Calculated properties

amorphous SiO2 with 4.1 OH per nm², TaCl5 adsorbed on a full inhibitor layer of (dimethylamino)trimethylsilane (bound by SiMe3(NMe2) + H* → SiC3H9* + C2H7N; 2.8 per nm²), 1.45 nm² cell, gas at 10 Pa
functional: transition-state theory on optB88-vdW//r²SCAN+rVV10
remark: not checked against measurements; one patch of a glass that a learned potential made; the slab has a lower form; with estimated vibrations
log10 of the equilibrium fractional coverage by the intact molecule, ignoring reactions (400 °C): -8.3